Crystal, Symmetry, Case, Theory, Remark, Result
gas-phase dissociative electron attachment e⁻ + IrCp(CO)(N2) → IrCp(CO)⁻ + N2, -, -, r2SCAN-D4//ωB97X-D3(BJ), not checked against measurements, thermochemical reaction threshold ΔE(0 K) -0.09 eV
the aqueous cleavage of the Si-N bond of Si(NH2)2F-NHSiH3 (a cluster model of silicon nitride) by H3PO4, -, "1 further explicit water, etchant at 1 mol/L, associative path", r2SCAN-D4/SMD//B3LYP-D4, "this method missed its lab check; the change with temperature is unreliable; probably overstates the barrier, as another protonated group would leave first; ωB97M-V's Si-N barriers are far below those from measured etch rates", log10 of the pseudo-first-order Eyring rate constant per bond in s⁻¹ at 80 °C and 1 mol/L etchant 8.1; log10 of the pseudo-first-order Eyring rate constant per bond in s⁻¹ at 160 °C and 1 mol/L etchant 8.9
gas-phase negative ion formation via e⁻ + SbClBr → SbBr + Cl⁻, -, -, CCSD(T)//ωB97X-D3(BJ), not checked against measurements, thermochemical reaction threshold ΔE(0 K) -0.41 eV
"Pca2₁ HfO2 with 6.25% Sc on cation sites, compensated by vacancies on 1.56% of O sites", -, "stress-free, one quasi-random Hf30Sc2O63 cell, uniform polarization reversal with oxygen crossing the cation planes, through Pbcm", HSE06 on r2SCAN+rVV10 geometries, -, computed bandgap (at the transition state) 4.87 eV
Pt3Ti, "Pm-3m, #221", "antiphase domain boundary on (111), with a shift of 1/2[1-10]", PBEsol on r2SCAN geometries, the same calculation in r2SCAN missed its lab check, planar fault energy 270 mJ/m²
the reaction HCOOH* → HCO* + OH* on Mo(110) precovered with 8.9 Cl per nm², -, 1.12 nm² cell, harmonic transition-state theory on rev-vdW-DF2, "this method missed its lab check on clean surfaces' barriers; the layer rearranges into a higher form than its reference, and a lower one may exist", "log10(k_f/s⁻¹) at 200 °C 1.1; log10(k_f/s⁻¹) at 300 °C 2.6; log10(k_f/s⁻¹) at 400 °C 3.6; log10(k_rev/s⁻¹) at 300 °C, per site at unit coverages -0.9; common logarithm of the reaction probability per surface collision from the gas phase at 300 °C, layer blocking not included -10.8"
Ge substituting for one Ni atom at a depth of 0.7 Å in Si-terminated NiSi2(111), -, Ge relaxes off the site, rev-vdW-DF2, -, Δz of Ge from the topmost clean-surface atoms (positive outward) 1.52 Å; off-centre displacement of the germanium atom 2.24 Å; distance between Ge and the closest Si atom 2.58 Å; Bader charge of the germanium atom 0.12 e; maximal displacement magnitude among host atoms 0.13 Å
gas-phase reaction SnCl3(NEt2) → SnCl3 + NEt2, -, -, a collision-limit estimate on ωB97M-V//PBE0-D3(BJ), not checked against measurements, "maximum possible log10 k∞ at 200 °C, k∞ in s⁻¹ -7.4; maximum possible log10 k∞ at 300 °C, k∞ in s⁻¹ -2.7; maximum possible log10 k∞ at 400 °C, k∞ in s⁻¹ 0.6"
"single Ir adatom at an A-type step on Ir(111) with 50% Cu in the edge row, at every other site", -, -, PBEsol, the added element's arrangement is assumed, ΔE(terrace → step foot) -1.308 eV
gaseous Si(SiH3)F3, -, -, PBE0-D3(BJ), -, molecular dipole 2.15 D; energy of the highest occupied molecular orbital -9.40 eV; computed ε_LUMO − ε_HOMO 8.98 eV; zero-point vibrational energy 89.8 kJ/mol; standard entropy S° at 298 K 339 J/(mol K); harmonic IR peak position of the most intense band 958 cm^-1
fourth transition state in the aqueous cleavage of the Si-O bond of Si(OH)F2-OSiH3 (a cluster model of SiO2) by water (helped by H3PO4), -, "3 further explicit waters, etchant at 1 mol/L, associative path; at this point: Si-O breaks", ωB97M-V/SMD//B3LYP-D4, -, Si(central)–O(leaving) Wiberg index 0.23; central Si atomic charge (IAO) 2.00 e; IAO charge on the leaving O -0.87 e
bare rutile TiO2(110), -, "reaction Ti* + 4 Hhfac(g) → Ti vacancy holding 4 H + Ti(hfac)4(g) at a top Ti atom (originally bonded to 5 O), 1.15 nm² cell", RPBE//r2SCAN+rVV10, r2SCAN+rVV10 missed its lab check on which materials etch; sensitive to the slab's thickness, overall reaction energy per atom removed 0.32 eV
(010)-oriented β-Ga2O3 with a hydroxylated surface (5.8 terminal and 5.8 bridging OH/nm² before exchange) on which chlorine has displaced 0.7 OH/nm², -, 1.37 nm² cell, r2SCAN+rVV10, from a provisional projection, arithmetic mean of the Cl-Ga ICOHP over added Cl atoms bonded to 1 Ga -6.03 eV; average covalent bond order ICOBI between Cl and Ga for newly added Cl bonded to 1 Ga 0.74
Cu, Fm-3m, "B migration by the interstitial mechanism, under 1 bar each of B2H6 and H2, as if the solution stayed dilute and no compound formed", PBEsol + harmonic transition-state theory on rescaled r2SCAN geometries and vibrations, the same calculation in r2SCAN missed its lab check on diffusivities, log₁₀[Φ/(atoms m⁻¹ s⁻¹)] at 100 °C -5.9; log₁₀[Φ/(atoms m⁻¹ s⁻¹)] at 400 °C 9.4; log₁₀[Φ/(atoms m⁻¹ s⁻¹)] at 800 °C 16.6
α-quartz SiO2(0001) with a silanol number of 9.7 OH/nm² (all geminal), -, "etch step (*O)SiF3 + COF2(g) → *OCOF + SiF4(g) (COF2 breaking the last Si-O back bond; once the site has reacted with 1 HF), 1.44 nm² cell", HSE06-D3(BJ)//r2SCAN+rVV10, -, "slab LUMO energy vs. vacuum after reaction, with any gas-phase product removed -1.68 eV"
"freestanding ZrO2 membrane with (010) faces and 6 cation layers, derived from the polar oIII polymorph (Pca2_1)", -, "polar axis c, at +1.5% biaxial strain, bare", r2SCAN+rVV10, not checked against measurements, "xx component of the bulk stress tensor at equal strain (x along the 5.16 Å in-plane cell vector, positive for tension) 5.67 GPa; σ_yy of the identically strained bulk (in-plane y ⊥ 5.16 Å lattice vector, tensile > 0) 5.16 GPa; unsigned in-plane shear stress of the strain-matched bulk in the direction of the 5.16 Å cell edge 0.00 GPa"